Ti6TlSnC2 [Fm-3m] by HSE06 → mean atomic volume 14.9 Å3/atom
PdRb₂H₂ [I4/mmm, No. 139], (110) facet, 9.0 Å thick film by r2SCAN → ionisation energy 3.17 eV